| Formula | Space group | Case | Method | Remark | Result |
|---|---|---|---|---|---|
| zinc-blende GaAs | F-43m | copper incorporated on the gallium sublattice complexed with an interstitial hydrogen atom, total spin moment of 1 μB in the 0 charge state and 0 μB in the -1 charge state | HISS | - | mass-weighted atomic displacement between the relaxed 0 and -1 charge states 2.06 amu^½ Å; maximum atomic displacement between charge states 0 and -1 0.08 angstrom |
| wurtzite GaN | P63mc | In on Ga's site next to interstitial H, net spin 1 μB at charge 0 and 0 μB at charge -1, in a metastable form at charge 0 | HISS | one charge is never the lowest (negative U); the pair isn't bound at some charges | mass-weighted atomic displacement between the relaxed 0 and -1 charge states 2.11 amu^½ Å; maximum atomic displacement between charge states 0 and -1 0.27 angstrom |
| wurtzite AlN | P63mc | Ir on Al's site, net spin 0 μB at charge +2 and 1 μB at charge +1 | HISS | - | mass-weighted atomic displacement between the relaxed +2 and +1 charge states 1.38 amu^½ Å; maximum atomic displacement between charge states +2 and +1 0.14 angstrom |
| cubic In2O3 | - | cadmium incorporated on the indium sublattice, on In bonded to 6 O at 2.19 Å on average, magnetization 1 μB per cell at charge 0 and 0 μB per cell at charge -1 | r2SCAN | - | mass-weighted atomic displacement between the relaxed 0 and -1 charge states 1.32 amu^½ Å; maximum atomic displacement between charge states 0 and -1 0.09 angstrom |
| 4H-SiC | P63mc | Si on C's site next to a vacancy of C, on the quasi-cubic site of C and the quasi-cubic site of C, net spin 0 μB at charge +2 and 1 μB at charge +1 | DD-r2SCAN | - | mass-weighted atomic displacement between the relaxed +2 and +1 charge states 1.77 amu^½ Å; maximum atomic displacement between charge states +2 and +1 0.23 angstrom |
| interstitial hydrogen near the HfSiO4/Si(001) heterointerface | - | interface 1 (upper (001) face of Si, against HfSiO4), 3.7 Å deep in Si, 2 bonded Si neighbours when charged +1, 1 when charged -1 | HSE06 | one site in one model; one charge is only metastable; its depth differs with its charge; this method missed its lab check; includes rebonding | ΔQ between the relaxed geometries of charge states 0 and -1 6.4 amu^½ Å |
| near-interface oxygen interstitial in HfO2/SiO2/strained Si0.75Ge0.25(001) (lattice-matched in plane to Si) | - | 0.0 Å into the Si0.75Ge0.25 from interface 1, the upper (001) face of Si0.75Ge0.25 against SiO2, bonded to 2 Si at charge 0, bonded to 2 Si at charge -2 | HSE06 | one site in one model; one charge is only metastable; its rebonding leaves an atom further out short of a bond; the defect moves or rebonds away from this site; not converged with the cell's size; this method missed its lab check; includes rebonding | ΔQ between the relaxed geometries of charge states 0 and -2 18.5 amu^½ Å |
| zinc-blende GaSb | F-43m | O on Sb's site, net spin 1 μB at charge 0 and 0 μB at charge -1, in a metastable form at charge -1 | r2SCAN | one charge is never the lowest (negative U) | mass-weighted atomic displacement between the relaxed 0 and -1 charge states 4.60 amu^½ Å; maximum atomic displacement between charge states 0 and -1 0.45 angstrom |